Simulation summary

PBEsol run on AgInCuSn [Pm, no. 6], -3% [001] uniaxial strain finished: lattice constant a = 5.615 Å, lattice constant b = 4.243 Å, lattice constant c = 6.514 Å, density = 8.669 g/cm³, mean distance to the nearest neighbour = 2.695 Å, shortest distance from Ag to its first shell of neighbours = 2.690 Å